crystal; space group; system; method; diffusion barrier of oxygen vacancies along the easiest route, computed with a machine-learning force field (MLFF) [eV]
LiNiMnO4; Imma; ion: O, by: vacancy, directions: 1; a learned potential (on structures that it relaxed and DFT didn't); 1.68
MgZnSn2O6; R3; ion: O, by: vacancy, directions: 1; a learned potential (on structures that it relaxed and DFT didn't); 1.15
Mg3NiO4; Pm-3m; ion: O, by: vacancy, directions: 1; a learned potential (on structures that it relaxed and DFT didn't); 2.29